DFT (r2SCAN) predicts that N on Si's site with added H near the interface of SiO2 on Si0.75Ge0.25(001) strained to Si (8.1 angstroms inside the Si0.75Ge0.25 from interface 1) (remark: one site in one model; shallow levels aren't counted; the passivant doesn't stay bonded at the defect) has a q (E_VBM ≤ EF ≤ E_CBM, Si0.75Ge0.25) of 0.00 e.